Computed values

Compound  Space group  Case  Theory  Remark  Ionization energy [eV]
Na6SbBi  P-6m2  (11-20) surface plane, 13.4 Å thick layer  HSE06 hybrid DFT  -  3.77
HfY2GeO7  Cm  (010) surface plane, 9.3 Å thick layer  GGA-PBEsol  -  5.78
SnF2  P41212  (001) surface plane, 8.5 Å thick layer  GGA-PBEsol  -  5.95
W3SeS5  -  2D sheet  GGA-PBEsol  doubtful  5.45